DFT results

Q: What does DFT-PBEsol give for a (11-20)-oriented surface of hexagonal holmium oxide (5.4 Å film) (remark: not the ground state)?
A: The largest spin moment on one atom is 3.909 μB.

Q: What does DFT (r2SCAN) give for Sb substituting for Se (next to 5 Ba and 1 Ca) in Ba3CaSe4 (space group Cmmm) (1 in 16) (remark: doubtful)?
A: The largest spin moment on one atom is 0.529 μB.

Q: What does MS0 give for cobalt pyrophosphate (Co2P2O7) (space group C2/m)?
A: The largest spin moment on one atom is 2.761 μB.

Q: What does hybrid DFT (HSE06) give for a neutral copper vacancy defect in Cu2MnZrS4 (copper manganese zirconium sulfide) (space group Fmm2) (32-atom cell) (remark: doubtful)?
A: The largest spin moment on one atom is 4.318 μB.